compound & system & functional & remark & segregation energy from the same sort of site in bulk RuAl (negative if bound) at the most stable site [eV] \\
\hline
Sn-substituted Σ5 (310)[001] STGB (Ru site) of CsCl-type RuAl & solute coverage of 1.18 nm⁻² & DFT (r2SCAN) & not checked against measurements & -0.97 \\